Simulation summary

We ran r²SCAN-D4//PBE0-D3(BJ) on the gas-phase reaction SiF3CH3 → SiF2CH2 + HF (remark: not checked against measurements) and found that its reaction enthalpy at 298 K is 435.7 kJ/mol.
When the electron-induced dipolar dissociation of gaseous BHF2 into F⁻ and BHF⁺ is calculated with B2GP-PLYP-D3(BJ)//ωB97X-D3(BJ) (remark: not checked against measurements), the thermochemical threshold energy at 0 K is 11.93 eV.
When a two-atom system of uncharged As and Tl in free space (stationary Tl atom bombarded by As at the stated lab energy, classical treatment, repulsive wall only, lowest state found) is calculated with scalar-relativistic r²SCAN (remark: not checked against measurements), the nuclear stopping cross section (at 137 eV) is 264 eV Å², the nuclear stopping cross section (at 410 eV) is 519 eV Å², the nuclear stopping cross section (at 1367 eV) is 993 eV Å² and the nuclear stopping cross section (at 4100 eV) is 1640 eV Å².
We ran transition-state theory on optB88-vdW//r²SCAN+rVV10 on MoO2Cl2 adsorbed on a full inhibitor layer of butanethiol (bound by BuSH + OH* → C4H9S* + H2O; 2.7 per nm²), less one molecule per cell, on a-TiO2 slab with 4.1 surface OH per nm² (1.46 nm² supercell) (remark: not checked against measurements; one patch of a glass that a learned potential made; with estimated vibrations) and found that its Arrhenius activation energy of molecular desorption (400 °C) is 1.44 eV, its log10 of the rate constant of molecular desorption in s⁻¹ (250 °C) is 4.0, its log10 of the rate constant of molecular desorption in s⁻¹ (400 °C) is 7.1 and its log10 of the rate constant of molecular desorption in s⁻¹ (550 °C) is 9.1.